First-principles data

Task: estimate the GGA-PBEsol result for hexagonal LaGe4C4 (P-6m2).
Answer: density of states N(E) averaged over approximately EF ± 0.2 eV 0.381 states/eV per atom

Q: What does HSE06 give for palladosilicide (dipalladium silicide) ((10-10) biaxial strain, ε∥ = +2%, ε⊥ = 0)?
A: The density of states N(E) averaged over approximately EF ± 0.2 eV is 0.171 states/eV per atom, the energy relative to the unstrained structure is 13.24 meV per atom and the direction-averaged in-plane stress σip (positive for tension) is 7.096 GPa.

Task: estimate the GGA-PBEsol result for hexagonal Ti2Sn (P63/mmc) (ε_biax = +2.4% in the (10-10) plane).
Answer: density of states N(E) averaged over approximately EF ± 0.2 eV 0.697 states/eV per atom, energy relative to the unstrained structure 14.13 meV per atom and direction-averaged in-plane stress σip (positive for tension) 5.046 GPa

Q: What does mBEEF give for orthorhombic TaMn4PtC2 (Immm)?
A: The density of states N(E) averaged over approximately EF ± 0.2 eV is 0.504 states/eV per atom, the spin polarisation in the vicinity of the Fermi level is -26.55 % and the highest spin magnetic moment among all atomic sites is 1.504 μ_B.